r2SCAN gives CsY2TlSe4(11-20) surface (P-6m2) (8.3 Å film) a mean nearest-neighbour (NN) spacing of 2.898 angstrom, a distance between the top and bottom atomic planes of the slab of 7.463 angstrom and a minimum interatomic distance of 2.692 angstrom.